Simulation summary

* reaction Ru(acac)2(CO)* → Ru(acac)(CO)* + acac* on Ru/Si-terminated CsCl-type RuSi(110), acac: acetylacetonate: harmonic transition-state theory on r²SCAN+rVV10//rev-vdW-DF2 (remark: the same calculation in rev-vdW-DF2 missed its lab check on barriers) lg(k_fwd/s⁻¹) at 200 °C 7.6, lg(k_fwd/s⁻¹) at 300 °C 8.5, lg(k_fwd/s⁻¹) at 400 °C 9.1, base-10 logarithm of the per-site reverse rate constant in s⁻¹ at 300 °C and unit coverages 5.8
* elementary step cyclo[C(C(CH2)(CH3))CHCHC(CH3)CHCH]* -> cyclo[C(C(CH)(CH3))CHCHC(CH3)CHCH]* + H* on the Ru(10-11) surface: harmonic transition-state theory on r²SCAN+rVV10//rev-vdW-DF2 (remark: the same calculation in rev-vdW-DF2 missed its lab check on barriers) lg(k_fwd/s⁻¹) at 200 °C 9.6, lg(k_fwd/s⁻¹) at 300 °C 10.3, lg(k_fwd/s⁻¹) at 400 °C 10.8, base-10 logarithm of the per-site reverse rate constant in s⁻¹ at 300 °C and unit coverages 6.9, log₁₀ of the surface reaction probability per collision from the gas phase at 300 °C 0.0
* Cl atom transfer from adsorbed SiHCl3 to the Si-terminated (112) surface of tetragonal MoSi2, leaving SiHCl2*: harmonic transition-state theory on optB88-vdW//rev-vdW-DF2 (remark: the same calculation in rev-vdW-DF2 missed its lab check on barriers) lg(k_fwd/s⁻¹) at 200 °C 5.8, lg(k_fwd/s⁻¹) at 300 °C 6.9, lg(k_fwd/s⁻¹) at 400 °C 7.7, base-10 logarithm of the per-site reverse rate constant in s⁻¹ at 300 °C and unit coverages -4.3, log₁₀ of the surface reaction probability per collision from the gas phase at 300 °C -5.0
* reaction cyclo[C(CH2CH3)(Si)CHCHCHCH]* → (EtCp)* + Si* on Si-terminated IrSi(011) (axes b < a < c): harmonic transition-state theory on r²SCAN+rVV10//rev-vdW-DF2 (remark: the same calculation in rev-vdW-DF2 missed its lab check on barriers) lg(k_fwd/s⁻¹) at 200 °C 8.4, lg(k_fwd/s⁻¹) at 300 °C 9.2, lg(k_fwd/s⁻¹) at 400 °C 9.8, base-10 logarithm of the per-site reverse rate constant in s⁻¹ at 300 °C and unit coverages 6.5
* reaction MoHCp(CO)3* → MoCp(CO)3* + H* on Mo(110): harmonic transition-state theory on RPBE//rev-vdW-DF2 (remark: it probably has a faster way to split) lg(k_fwd/s⁻¹) at 200 °C 13.0, lg(k_fwd/s⁻¹) at 300 °C 13.1, lg(k_fwd/s⁻¹) at 400 °C 13.1, base-10 logarithm of the per-site reverse rate constant in s⁻¹ at 300 °C and unit coverages 3.3, log₁₀ of the surface reaction probability per collision from the gas phase at 300 °C 0.0
* surface reaction Rh(C2H5)F3_ads → RhF3_ads + C2H5_ads at the Al/Rh-terminated (110) surface of RhAl: harmonic transition-state theory on rev-vdW-DF2 (remark: this method missed its lab check on barriers) lg(k_fwd/s⁻¹) at 200 °C 0.3, lg(k_fwd/s⁻¹) at 300 °C 2.5, lg(k_fwd/s⁻¹) at 400 °C 4.1, base-10 logarithm of the per-site reverse rate constant in s⁻¹ at 300 °C and unit coverages 12.2
* the reaction RhCl(CO)* → RhCl* + CO* on Si-terminated MnP-type RhSi(011) (axes b < a < c): harmonic transition-state theory on r²SCAN+rVV10//rev-vdW-DF2 (remark: the same calculation in rev-vdW-DF2 missed its lab check on barriers; the barrier may be far too high, as the path may not begin at the reactant's lowest pose) lg(k_fwd/s⁻¹) at 200 °C 2.2, lg(k_fwd/s⁻¹) at 300 °C 4.0, lg(k_fwd/s⁻¹) at 400 °C 5.3, base-10 logarithm of the per-site reverse rate constant in s⁻¹ at 300 °C and unit coverages 10.4
* reaction ring-C6* → chain-C6* on Ni-terminated δ-Ni2Si(100) (axes b < a < c), chain-C6: a chain of bare carbon atoms, ring-C6: a ring of bare carbon atoms: harmonic transition-state theory on optB88-vdW//rev-vdW-DF2 (remark: the same calculation in rev-vdW-DF2 missed its lab check on barriers) lg(k_fwd/s⁻¹) at 200 °C 10.5, lg(k_fwd/s⁻¹) at 300 °C 11.0, lg(k_fwd/s⁻¹) at 400 °C 11.3, log10 kb(300 °C) in s⁻¹, backward reaction -5.3
* Zn(C2H5)* + H* → Zn* + C2H6* on the Ir(111) surface: harmonic transition-state theory on RPBE//rev-vdW-DF2 common logarithm of the rate constant of the forward reaction in s⁻¹ per site, at 200 °C and unit coverages -0.3, common logarithm of the rate constant of the forward reaction in s⁻¹ per site, at 300 °C and unit coverages 1.9, common logarithm of the rate constant of the forward reaction in s⁻¹ per site, at 400 °C and unit coverages 3.4, base-10 logarithm of the per-site reverse rate constant in s⁻¹ at 300 °C and unit coverages 2.9
* splitting of SiCl2SiCl3* into SiCl3* and SiCl2* on the NbSi2(10-12) surface with silicon as the outermost layer: harmonic transition-state theory on RPBE//rev-vdW-DF2 (remark: the saddle has no imaginary mode on a rigid slab) lg(k_fwd/s⁻¹) at 200 °C 4.6, lg(k_fwd/s⁻¹) at 300 °C 5.9, lg(k_fwd/s⁻¹) at 400 °C 6.9, base-10 logarithm of the per-site reverse rate constant in s⁻¹ at 300 °C and unit coverages 3.4
* cleavage of hydrogen from surface-bound H2O, with OH and H both staying adsorbed, on TaSi2(10-12) terminated by silicon: harmonic transition-state theory on r²SCAN+rVV10//rev-vdW-DF2 (remark: the same calculation in rev-vdW-DF2 missed its lab check on barriers; the surface itself rearranges) lg(k_fwd/s⁻¹) at 200 °C 8.9, lg(k_fwd/s⁻¹) at 300 °C 9.4, lg(k_fwd/s⁻¹) at 400 °C 9.7, base-10 logarithm of the per-site reverse rate constant in s⁻¹ at 300 °C and unit coverages -0.7, log₁₀ of the surface reaction probability per collision from the gas phase at 300 °C -1.6
* reaction Ni(EtCp)2* → Ni(cyclo[C(CHCH3)CHCHCHCH])(EtCp)* + H* on Ni/Si-terminated NiSi(111): harmonic transition-state theory on r²SCAN+rVV10//rev-vdW-DF2 (remark: the same calculation in rev-vdW-DF2 missed its lab check on barriers) lg(k_fwd/s⁻¹) at 200 °C 4.3, lg(k_fwd/s⁻¹) at 300 °C 6.0, lg(k_fwd/s⁻¹) at 400 °C 7.2, base-10 logarithm of the per-site reverse rate constant in s⁻¹ at 300 °C and unit coverages -10.3, log₁₀ of the surface reaction probability per collision from the gas phase at 300 °C 0.0